Simulation summary

Au$_5$Zn$_4$Pb (P4/mmm, No. 123) (on the lattice of Au5Zn4Ge) was studied in vdW-DF3-opt2, where its density of states within about 0.2 eV of the Fermi level equals 0.264 states/eV per atom.
CoAuCuSn$_3$ (P-3m1, No. 164) was studied in SG4, where its calculated band gap equals 0.00 eV.
Within vdW-DF-cx, In$_6$N$_5$As (P31m, No. 157) is found to have a calculated band gap of 0.00 eV.
SbSe2 (C2/m) (+1% biaxial strain in the (001) plane) was studied in HSE06+D3 (remark: doubtful: the result may have an error that comes from the set-up or the analysis), where its longest distance from Se to its first shell of neighbours equals 2.881 Å.
Within DFT-PBEsol, GaAsAl4N2P4 (Cm) (remark: without LO-TO splitting) is found to have a highest zone-center phonon frequency of 803 cm⁻¹.
C$_3$H$_3$IO$_2$ (Cmce, No. 64) (at 0.5 GPa) was studied in r²SCAN+D3(BJ), where its hole mass (harmonic mean over directions) equals 2.973 m_e.
InAl$_3$As$_2$P$_2$ (P3m1, No. 156) was studied in PET-OMAD-S (machine-learned potential), where its volume equals 22.9 Å³ per atom.
C$_2$N$_2$Se (Cmce, No. 64) (at 2 GPa) was studied in HISS, where its calculated band gap equals 5.10 eV.